DFT results

* AsCdNa(001) surface in #62, 16.0 Å film: HSE06 valence band maximum below the vacuum level 3.45 eV
* Hf₃Pt₂Se₁₀ in #12: rVV10 bulk modulus B 35 GPa
* In₅Ir(100) surface in #140, 10.6 Å film: PBEsol surface energy 0.72 J m-2
* Ti3AgS6 in P-31c, Br substituting for S, 1 in 24: optB88-vdW mean density of states in a window of roughly ±0.4 eV centred on E_F 0.534 states/eV per atom
* V3Co in Pm-3n, Nb substituting for V, 1 in 24: PBEsol mean density of states in a window of roughly ±0.4 eV centred on E_F 1.042 states/eV per atom
* Li₃NaPo₄S₄Se₄ in #21: PET-MAD-S 1.6 (machine-learned potential) formation energy from the elements -0.58 eV per atom
* Ir₂Rh₃ in #2, neutral vacancy on the Ir sublattice (next to 5 Ir and 7 Rh), 30-atom cell, Rh-rich: LDA (remark: doubtful: it includes the strain energy of another functional's geometry) defect formation energy 2.64 eV
* K3VO4 in I-42m, (100) surface, 13.9 Å film: PBEsol surface energy 0.36 J m-2
* Al₂CaRh₂(100) surface in #127, 7.4 Å film: BEEF-vdW calculated bandgap 0.00 eV
* Ag₄Ge₂Sr in #65: PBEsol (remark: without LO-TO splitting) highest phonon wavenumber at q = 0 (without LO–TO splitting) 213 cm^-1
* Nb₂Ru₃Ti(101) surface in #123, 11.6 Å film: HSE06 (remark: doubtful: it includes the strain energy of another functional's geometry) surface energy 2.55 J m-2
* Ir₂Mo(001) surface in #141, 17.3 Å film: vdW-DF-cx (remark: doubtful: it includes the strain energy of another functional's geometry) surface energy 4.04 J m-2